When the reaction Rh(cod)(Cp)* + O* → Rh(Cp)* + cyclo[CH(O)CH2CH2CHCHCH2CH2CH]* on Rh(111) precovered with 5.1 O per nm² (1.57 nm² cell, cod: 1,5-cyclooctadiene) is calculated with optB88-vdW//rev-vdW-DF2 (remark: the same calculation in rev-vdW-DF2 missed its lab check on clean surfaces' barriers; the barrier may be too high, as the path starts above the reactants' lowest state; only an estimate, as no saddle converged), the activation barrier from the separately adsorbed reactants is 2.88 eV. We ran r²SCAN+rVV10//rev-vdW-DF2 on Al(CH3)3* + MoCl5* → Al(CH3)3Cl* + MoCl4* on Mo(111) (remark: the same calculation in rev-vdW-DF2 missed its lab check; only an estimate, as no saddle converged; further bonds break past the saddle; the top lies below the separated reactants or products) and found that its activation barrier from the separately adsorbed reactants is 0.12 eV. We ran r²SCAN+rVV10//rev-vdW-DF2 on the reaction of adsorbed N2H4 with adsorbed F to give adsorbed NH2NH and adsorbed HF on Ru(0001) pre-covered with 11.8 F atoms per nm² (surface cell area 1.02 nm²) (remark: the same calculation in rev-vdW-DF2 missed its lab check on clean surfaces' barriers) and found that its activation barrier from the separately adsorbed reactants is 0.96 eV. We ran RPBE//rev-vdW-DF2 on the surface reaction Co(tmeda)Cl2(a) + Si(a) → Co(tmeda)Cl(a) + SiCl(a) on a Co(0001) slab (tmeda: tetramethylethylenediamine) (remark: a bond is so stretched that an adsorbate may be little more than its pieces; close to its periodic image, so may depend on the cell's size; only an estimate, as no saddle converged; further bonds break past the saddle) and found that its activation barrier from the separately adsorbed reactants is 0.47 eV.